gaseous (CH2SiH2)3⁺, doublet, cation of: 1,3,5-trisilacyclohexane | ωB97X-D3(BJ) | lowest Hirshfeld spin population on one SiH2 group: 0.00 | highest Hirshfeld spin population on one SiH2 group: 0.24